Simulation summary

When V migration by the interstitial mechanism in Nb4N3 (space group I4/mmm) is calculated with RPBE on r2SCAN geometries (remark: not checked against measurements), the migration barrier in all three dimensions is 2.46 eV and the transition-state solution energy of V, highest saddle, vs. elemental bulk V is 7.45 eV.